Compound, System, Theory, Remark, E_act (adsorbed reactants → TS) [eV], E(TS) − E(separated reactants) [eV], Reverse barrier height measured from the adsorbed product state [eV]
low-cristobalite SiO₂(101) with 4.9 NH₂ per square nanometre, "etch step (*O)3Si(NH2) + HF(g) + HF(g) → (*O)2SiF(NH2) + *OH + HF(g) (HF breaking the Si-O back bond, with a second HF as the proton's relay), 1.63 nm² slab model", rev-vdW-DF2//r²SCAN+rVV10, "r2SCAN+rVV10 missed its lab check on barriers; a higher saddle may lie on the way; the surface is metastable, as it has a lower form", 1.52, 0.13, 0.22